First-principles data

| formula | system | method | remark | (+1/0) charge transition level above the VBM of amorphous InGaZnO4 [eV] |
|---|---|---|---|---|
| N_O-F complex near the a-SiO2/a-InGaZnO4 interface | 3.0 Å into the amorphous InGaZnO4 from interface 1 | TASK | one site in one model; a metastable level in HSE06; the glass itself may hold the carrier; includes a wider rearrangement of the stack; its depth differs with its charge; the same calculation in HSE06 missed its lab check | 1.74 |